Simulation summary

In3VO6 (R-3) (start: r²SCAN+U) was studied in spin-polarised G0W0 from r2SCAN+U, where its energy separation from the CBM up to the lowest empty d state in one-shot GW on r2SCAN+U equals 1.34 eV. V3MoO6 (R3) (start: r²SCAN+U) was studied in spin-polarised G0W0 from r2SCAN+U, where its energy separation from the CBM up to the lowest empty d state in one-shot GW on r2SCAN+U equals 0.00 eV.